DFT results

Crystal	Symmetry	Theory	Near-Fermi-level density of states (DOS, window half-width ≈ 0.2 eV) [states/eV per atom]	Spin polarisation near the Fermi level [%]	Largest single-site spin moment (m_max) [Bohr magnetons]
PdCo2	P-6m2	AM05	0.964	-69.10	1.971